Computed values

According to HSE06, an Al substitutional on Ga next to a Be substitutional on Ga in wurtzite gallium nitride in P63mc, hexagonal (charge 0, spin 1/2, about Cs symmetry, nucleus: Ga with 4 N at 1.94 to 1.95 Å, 4.36 Å from the atom with the most spin, mean of 2 alike) (remark: the isotropic part lacks core polarization) has a principal ⁶⁹Ga hyperfine value (smallest in size) of -4.06 MHz, a principal ⁶⁹Ga hyperfine value (middle in size) of -6.14 MHz and a principal ⁶⁹Ga hyperfine value (largest in size) of -6.49 MHz. At the r2SCAN+rVV10 level, initially bare VN(100), after replacing 1.5 N per nm² by 3 Cl each (0.67 nm² cell) (remark: from a provisional projection; its electronic state is in doubt) shows a mean Cl-V ICOHP (added Cl bonded to 1 V) of -4.27 eV and a mean Cl-V bond order ICOBI (added Cl bonded to 1 V) of 0.84. At the HISS level, an Ag substitutional on Si in alpha-quartz silica in P3221, trigonal (total magnetization (μB): 1 for q = 0, 0 for q = -1) (remark: this method missed its lab check) shows a transition level above valence band (0/-1) of 2.79 eV and a transition level below conduction band (0/-1) of 6.18 eV. According to HSE06 on r2SCAN geometries, an O atom (bonded to 3 Ga at 1.85 to 1.93 Å) in amorphous In-Ga-Zn oxide (In:Ga:Zn = 1:3:6) (defect-free, quenched sample 7) (remark: such values missed their lab check; a learned potential made the glass) has a quadrupole coupling C_Q of ¹⁷O of 5.69 MHz. At the transition-state theory on r2SCAN+rVV10 level, the reaction Si-CH3 + CH3OH → Si-OCH3 + CH4 of one molecule with one Si-CH3 bond in porous OSG (SiCOH) network of composition Si27C18O45H54 with three Si atoms for every two methyl groups (for one representative 1.84 Å Si–C bond, attacked Si coordinated by 3 O and 1 C, leaving C by 3 H and 1 Si, at 111°, 111° and 111° to the breaking bond) (remark: not checked against measurements; the glass is a bond-switching model; no tunnelling or back reaction) shows a log10 of the prefactor in s⁻¹ (including the zero-point term, 900 °C) of 12.0. According to r2SCAN, an In atom (bonded to 5 O; 2.97 Å from the defect) at two interstitial H from a split H2 (charge 0; as one H on metal and a hydroxyl; the metals nearest to either H are Zn at 1.6 Å, Zn at 1.7 Å, In at 2.6 Å, Zn at 2.6 Å and In at 2.6 Å) in amorphous In-Zn mixed oxide with a molar In-to-Zn ratio of 2:1 (remark: such values missed their lab check, which had only other elements; a learned potential made the glass) has a quadrupole coupling C_Q of ¹¹⁵In of -220 MHz and a field-gradient asymmetry η of 0.48. At the rev-vdW-DF2 level, an ordered monolayer of the phosphonic acid C6H7O3P (R-PO(OH)2 → RPO3H* + H*, R = phenyl, H* on a surface anion) on clean wurtzite ZnO(10-10) slab (3.98 molecules/nm², 2 per cell) (remark: this kind of calculation missed its lab check; such changes were mostly too negative; protons moved, so the layer isn't quite the equation's product) shows a change in work function on coating (the step in the vacuum level, with no band bending) of -0.58 eV. At the HSE06 on r2SCAN geometries level, a Ga atom (bonded to 4 O; 3.00 Å from the defect) at an O vacancy holding two H (charge 0; as two H on metals; the missing O was bonded to 2 Ga and 1 Zn; nearest metals Ga at 1.7 Å, Zn at 1.8 Å, Ga at 2.1 Å, Ga at 3.0 Å and Ga at 3.3 Å) in amorphous Ga-Zn mixed oxide with a molar Ga-to-Zn ratio of 2:1 (remark: such values missed their lab check; a learned potential made the glass) shows a quadrupole coupling C_Q of ⁷¹Ga of 13.8 MHz. At the binary-encounter-Bethe (BEB) theory on G0W0 levels//ωB97X-D3(BJ) level, gaseous GeMe2F (name: fluorodimethylgermanium) (remark: not checked against measurements) shows a total electron-impact ionization cross section at 10 eV of 0.187 Å², a total electron-impact ionization cross section at 12 eV of 0.500 Å², a total electron-impact ionization cross section at 15 eV of 1.26 Å², a total electron-impact ionization cross section at 20 eV of 3.68 Å², a total electron-impact ionization cross section at 30 eV of 7.18 Å² and a total electron-impact ionization cross section at 50 eV of 10.1 Å². At the HSE06 on r2SCAN geometries level, Ga interstitial in a-La2Si2O7 (ensemble mean over amorphous models, lowest-energy site in each) (remark: not checked against measurements; a learned potential made the glass) shows a transition level above valence band (+3/+1) of 3.67 eV and a transition level above valence band (+1/0) of 4.67 eV. At the PBEsol ΔSCF on r2SCAN+rVV10 geometries level, an N atom (bonded to 2 H and N) of intact adsorbed N2H4 on bare Si0.5Ge0.5(100) in the p(2×2) buckled-dimer reconstruction (surface concentration Γ = 0.82 nm⁻²) (remark: not checked against measurements; one random arrangement of the alloy; less sure, as electrons probably drifted into a level that the hole pulls down) shows a core-level N 1s binding-energy shift (relative to N bonded to 2 H and N in gaseous N2H4) of -0.71 eV. At the HSE06 level, a Mn substitutional on Ti in rutile titanium dioxide (charge -2, spin 5/2, about D2h symmetry, nucleus: Ti with 6 O at 1.87 to 1.99 Å, 3.56 Å from the atom with the most spin, mean of 4 alike) (remark: hardly checked against measurements for such a metal) shows an isotropic ⁴⁷Ti hyperfine coupling a of 0.28 MHz and an axial ⁴⁷Ti hyperfine coupling b (A∥ = a + 2b) of -0.14 MHz.